Calculated properties

Formula  Symmetry  Case  Method  Result
GaAsS4  I-4  at 1.5 GPa  r²SCAN  lowest zone-centre optic mode frequency (negative when imaginary) 98.96 cm⁻¹; one-third of the trace of the high-frequency dielectric tensor 5.781; orientationally averaged refractive index in the long-wavelength limit 2.404; birefringence (n$_{e}$ − n$_{o}$) 0.083
CdHgZn2S4  Cm  at 2 GPa  SevenNet-0 (machine-learned potential)  lowest zone-centre optic mode frequency (negative when imaginary) 34.24 cm⁻¹
C2Cl4S2  P21/c  -  rVV10  lowest zone-centre optic mode frequency (negative when imaginary) 13.42 cm⁻¹
ordered BeMgSe$_{1.5}$Te$_{0.5}$  No. 160  -1% uniaxial strain along [1-100]  r²SCAN  lowest zone-centre optic mode frequency (negative when imaginary) 28.27 cm⁻¹; one-third of the trace of the high-frequency dielectric tensor 5.248; orientationally averaged refractive index in the long-wavelength limit 2.291
Ti$_{3}$Zn  No. 139  -  BEEF-vdW  lowest zone-centre optic mode frequency (negative when imaginary) 163.1 cm⁻¹
Ag$_{2}$CuSn  No. 47  -  PET-OMat-S (machine-learned potential)  lowest zone-centre optic mode frequency (negative when imaginary) 55.46 cm⁻¹
BaHPSr  No. 186  -  PET-OMat-S+D3(BJ) (machine-learned potential)  lowest zone-centre optic mode frequency (negative when imaginary) 54.56 cm⁻¹
CaCuGaLa  No. 216  -  HSE  lowest zone-centre optic mode frequency (negative when imaginary) 70.41 cm⁻¹